## Ta-Mo compound TaMo in Cmmm, (010)-oriented surface, 11.5 Å thick film
PET-OMAD-S (machine-learned potential) results
surface formation energy: 2.75 J m⁻²

## BaSeS in Cc, (010)-oriented surface, 4.8 Å thick film
PET-OMat-S (machine-learned potential) results
surface formation energy: 0.34 J m⁻²

## Cu2Sb in P4/nmm, (100) surface, 4.0 Å film
PBE results
surface formation energy: 0.65 J m⁻²

## antifluorite Mg2Sn in Fm-3m, (110)-oriented surface, 9.5 Å thick film
PBE+D3(BJ) results
remark: doubtful: it includes the strain energy of another functional's geometry
surface formation energy: 0.81 J m⁻²

## CoAgAs2 (cobalt silver arsenide) in P-3m1, (11-20)-oriented surface, 7.6 Å thick film
SevenNet-l3i5 (machine-learned potential) results
surface formation energy: 0.88 J m⁻²

## ordered Ta0.5Nb0.5N in Imm2, (100)-oriented surface, 8.8 Å thick film
PBEsol results
surface formation energy: 3.34 J m⁻²

## TiGeSi in Fdd2, (010)-oriented surface, 8.6 Å thick film
PET-OMat-S (machine-learned potential) results
surface formation energy: 1.50 J m⁻²

## zincblende CdSe, (110)-oriented surface, 6.6 Å thick film
PBE results
surface formation energy: 0.29 J m⁻²

## CdZnSeTe in R3m, (11-20)-oriented surface, 19.7 Å thick film
revPBE+D3 results
remark: doubtful: it includes the strain energy of another functional's geometry
surface formation energy: 0.49 J m⁻²

## PdNiSi2 (palladium nickel silicide) in Pmc2_1, (010)-oriented surface, 5.9 Å thick film
AM05 results
remark: doubtful: it includes the strain energy of another functional's geometry
surface formation energy: 2.03 J m⁻²

## In2AlAs3 (indium aluminum arsenide) in Cc, (010)-oriented surface, 12.8 Å thick film
PBE results
surface formation energy: 0.56 J m⁻²

## In2GaN3 (indium gallium nitride) in Cmc2_1, (100)-oriented surface, 5.2 Å thick film
PET-OMat-S (machine-learned potential) results
surface formation energy: 1.43 J m⁻²

## Sc2Pt3Si2 (scandium platinum silicide) in Pbam, (010)-oriented surface, 4.3 Å thick film
r2SCAN results
surface formation energy: 1.88 J m⁻²

## InGa2SbAs2 in P3m1, (11-20)-oriented surface, 8.6 Å thick film
MACE-MPA-0+D3(BJ) (machine-learned potential) results
surface formation energy: 0.64 J m⁻²

## TiZrCN in P4/mmm, (110)-oriented surface, 4.5 Å thick film
r2SCAN results
surface formation energy: 1.47 J m⁻²

## CsCl-type LiAg in Pm-3m, (110) surface, 9.0 Å film
rSCAN results
remark: doubtful: it includes the strain energy of another functional's geometry
surface formation energy: 0.65 J m⁻²

## Rh in Fm-3m, (111)-oriented surface, 6.5 Å thick film
MEAM (force field) results
surface formation energy: 2.60 J m⁻²

## Sc2O3 (scandium oxide) in P-3m1, (0001)-oriented surface, 16.6 Å thick film
revPBE results
remark: doubtful: it includes the strain energy of another functional's geometry
surface formation energy: 0.11 J m⁻²

## ordered Mg0.75Zn0.25O in P3m1, (11-20)-oriented surface, 8.0 Å thick film
LDA results
surface formation energy: 1.50 J m⁻²

## HfSnS4 (hafnium tin sulfide) in P2_1, (100)-oriented surface, 6.2 Å thick film
PET-OMAD-S (machine-learned potential) results
surface formation energy: 0.25 J m⁻²

## Ti-Nb-Ru-Al compound TiNbRu4Al2 in R-3m, (10-10)-oriented surface, 5.0 Å thick film
SevenNet-l3i5 (machine-learned potential) results
surface formation energy: 2.42 J m⁻²

## tetragonal zircon BiVO4 in I41/amd, (110) surface, 10.3 Å film
r2SCAN results
surface formation energy: 0.58 J m⁻²

## ZrBeSi (zirconium beryllium silicide) in P6_3/mmc, (11-20)-oriented surface, 7.4 Å thick film
PBEsol results
surface formation energy: 2.54 J m⁻²

## Sc-Cd compound ScCd3 in P6_3/mmc, (0001)-oriented surface, 9.6 Å thick film
WC results
remark: doubtful: it includes the strain energy of another functional's geometry
surface formation energy: 1.06 J m⁻²

## fcc Li, (001)-oriented surface, 4.3 Å thick film
r2SCAN results
remark: doubtful: it includes the strain energy of another functional's geometry
surface formation energy: 0.50 J m⁻²

## TiGeO4 in Cmmm, (010)-oriented surface, 9.8 Å thick film
r2SCAN results
surface formation energy: 1.30 J m⁻²

## orthorhombic Bi2Se3 in Pnma, (100)-oriented surface, 5.8 Å thick film
r2SCAN results
remark: doubtful: it includes the strain energy of another functional's geometry
surface formation energy: 0.11 J m⁻²

## Pt-Ni-Cu-Zn compound PtNiCuZn in Pmm2, (110)-oriented surface, 8.7 Å thick film
PET-OMat-S (machine-learned potential) results
surface formation energy: 1.34 J m⁻²

## AgGaAsBr in Cc, (010) surface, 8.3 Å film
WC results
remark: doubtful: it includes the strain energy of another functional's geometry
surface formation energy: 0.22 J m⁻²

## wurtzite MgTe in P6_3mc, (11-20)-oriented surface, 11.4 Å thick film
LDA results
remark: doubtful: it includes the strain energy of another functional's geometry
surface formation energy: 0.39 J m⁻²

## NiFe in R-3m, (10-10) surface, 5.1 Å film
LDA results
remark: doubtful: it includes the strain energy of another functional's geometry
surface formation energy: 3.13 J m⁻²

## KLaHf2O6 (potassium lanthanum hafnium oxide) in I-42m, (100)-oriented surface, 11.4 Å thick film
SevenNet-l3i5 (machine-learned potential) results
surface formation energy: 0.99 J m⁻²